DFT results

Ruddlesden–Popper Sr₃Ti₂O₇ was studied in B3PW91, where its computed widest DOS gap near the Fermi level EF equals 3.666 eV and its computed electronic gap between occupied and empty levels equals 3.666 eV. As measured, Sr3Ti2O7 (I4/mmm) has a band gap of 3.2 eV (layered perovskite).
Fr₂MoOCl₅ in I4mm was studied in DFT (PBEsol), where its computed electronic gap between occupied and empty levels equals 0.602 eV.
Within HISS+SOC, an atomically thin sheet of HfTeHI in R3m (layer number N = 1) (remark: doubtful) is found to have an ionization potential (IP) of 4.54 eV.
Sn₄P₇N in R3 was studied in r2SCAN meta-GGA, where its volume equals 19.8 Å3/atom.
A substitutional In impurity at the Mg site (next to 2 Ag, 6 Au and 6 Mg) in Mg₃Au₂Ag₂ in C2/m (1 of 12 replaced) was studied in r2SCAN meta-GGA, where its ΔE_sub equals 0.57 eV.
Li₂CaBr₄ in C2/m was studied in DFT (PBEsol), where its min. optical phonon freq. at Γ (imag. as negative) equals 41.37 cm-1.
A substitutional Ca impurity at the Sr site in Sr₂Pd₄InAs₃ in C222 (1 of 6 replaced) was studied in DFT (PBEsol), where its average DOS within approximately ±0.4 eV of the Fermi level equals 0.527 states/eV per atom.
An atomically thin sheet of Sn₂Te₃ in R3̄m (3 monolayers) was studied in HSE06 hybrid DFT (remark: doubtful), where its average DOS within approximately ±0.2 eV of the Fermi level equals 0.438 states/eV per atom.
the B1 zirconium(III) nitride (001) surface (thickness t = 15.9 Å) was studied in r2SCAN meta-GGA, where its γ_surf equals 1.57 J m⁻².
TaNbNi₂ in Imma was studied in DFT (PBEsol), where its average DOS within approximately ±0.4 eV of the Fermi level equals 0.629 states/eV per atom, its isotropic shear modulus μ (Hill approximation) equals 76.22 GPa, its Hill Young's modulus EH equals 205.0 GPa, its frequency of the highest optical mode at Γ in the computed cell equals 240.5 cm-1, its energy relative to the composition-weighted average of TaNi and NbNi in their P4/nmm forms equals 0.494 meV/atom and its νH equals 0.345.
Sr₂Ga₆Al₇Si in P1 (intermediate pair) was studied in HSE12s (remark: doubtful: it includes the strain energy of another functional's geometry), where its defect pairing energy (negative when pairing is favourable) equals -0.093 eV.
the Hf₂Nb₃TiC₆ (110) surface in C2/m (thickness t = 9.0 Å) was studied in N12, where its workfunction equals 3.11 eV.
TaW₃Se₅Te₃ in P3m1 was studied in rMS-RPBEl, where its average DOS within approximately ±0.4 eV of the Fermi level equals 0.270 states/eV per atom.
Within HISS, the aluminum monophosphide (001) surface in P4₂/mnm (thickness t = 7.8 Å) is found to have a computed band gap of 3.11 eV. When bulk AlP (F-43m) is measured, the band gap is 2.45 eV (300 K).
A film, in (0001) orientation, of CoCu₄ (film thickness ~10 Å, {111}-oriented with respect to the parent cubic axes, Ru in place of the outermost Cu) was studied in r2SCAN meta-GGA (remark: doubtful), where its workfunction equals 5.63 eV.
Zr₂MoB₆ in P6/mmm was studied in DFT-LDA, where its average DOS within approximately ±0.2 eV of the Fermi level equals 0.417 states/eV per atom.
Within r2SCAN meta-GGA, HfTi₂C₂N in I4mm is found to have a length of lattice vector a of 3.136 Å, a lattice parameter c of 13.15 Å, a density of 8.018 g/cm^3, an average nearest-neighbour interatomic distance of 2.125 Å and a minimum interatomic distance of 2.077 Å.
Within HSE06@PBE, the zinc-blende aluminium arsenide (110) surface in F4̄3m (thickness t = 12.1 Å) is found to have an electron affinity (EA) of 4.04 eV. When AlAs (F-43m) is measured, the electron affinity is 3.5 eV (300 K).
Within MS-PBEl, YTiNbIr2 in I-4m2 (remark: doubtful: it includes the strain energy of another functional's geometry) is found to have an enthalpy of formation of -0.72 eV atom⁻¹.
the CaZnSn (001) surface in Pnma (thickness t = 11.9 Å) was studied in r²SCAN+SOC (remark: doubtful: it includes the strain energy of another functional's geometry), where its γ_surf equals 0.90 J m⁻².
Os₄Sb₄Te₃S in P1 was studied in HSE06 hybrid DFT, where its volume equals 21.1 Å3/atom.
Within rMS-RPBEl, neutral antisite Ge on the Ti sublattice in Ti₂CGe in R3̄m (28 atoms per supercell) is found to have an average DOS within approximately ±0.4 eV of the Fermi level of 0.451 states/eV per atom.
Neutral antisite Ni on the Rh sublattice in Mg₃Rh₂NiIn₃ in P6̄2m (pure-element reservoirs, 27-atom supercell) was studied in SOGGA (remark: doubtful: it includes the strain energy of another functional's geometry), where its formation energy E_f equals 0.75 eV.
Within r²SCAN+rVV10, a substitutional Pb impurity at the In site (next to 2 P and 2 Te) in AgIn₃P₂Te₂ in P4̄m2 (1 of 12 replaced) is found to have a ΔE_sub of 1.30 eV.